DFT results

Compound, Symmetry, System, Theory, Electronic permittivity, experimental value
LiAl(PO4)(OH), P-1, -, r²SCAN0, 2.53, -
CuInTe2, I-42d, on the r2SCAN+rVV10 structure, r²SCAN+rVV10 with independent particles and HSE06's gap, 10.3, electronic permittivity = 9.3
columbite MgNb₂O₆, -, -, HSE06, 4.26, -
Sr3Cr2O8, R-3m, on the r2SCAN+U structure, r²SCAN+U with independent particles and r²SCAN+U's gap, 5.47, -
cubic BaSnO3, Pm-3m, -, revPBE, 5.42, "electronic permittivity = 3.39 (single crystal, 298 K, melt-grown, ellipsometry)"
rock-salt AgCl, Fm-3m, geometry: r2SCAN, r²SCAN with independent particles and r²SCAN's gap, 4.69, electronic permittivity = 4.04 (NaCl type)
oldhamite (CaS), -, -, RPBE, 4.81, -
KTiO(AsO4), Pna21, -, PBEsol, 3.81, -